According to r²SCAN+rVV10, Sn3S5Se (R3) has an electron band mass of 0.41 m_e.

According to r²SCAN, ordered Sc₂Se₁.₇₅S₁.₂₅ (C2, monoclinic) has an electron band mass of 0.47 m_e.

At the r²SCAN+rVV10 level, Zn₃As₂O₈ (P1̄, triclinic) shows an electron band mass of 0.33 m_e.

According to PBEsol, Ba₅Sb₂OS (P4/mmm, tetragonal) has an electron band mass of 0.19 m_e.